Simulation summary

Compound, Symmetry, System, Functional, Mean density of states in a window of roughly ±0.2 eV centred on EF [states/eV per atom], Strain-induced change in total energy [meV per atom], Average in-plane stress (tensile positive) [GPa]
Nb2Ta3C5, C2/m, "(010) biaxial strain, ε = +1.2%", PBEsol, 0.339, 5.891, 7.784